First-principles data

rSCAN predicts that Al2 Pb1 Rb2 Sn1 [P4mm] ([110]–[001] shear strain: +6.75%) (remark: doubtful) has a D(E) averaged from about 0.2 eV below to about 0.2 eV above EF of 0.150 states/eV per atom.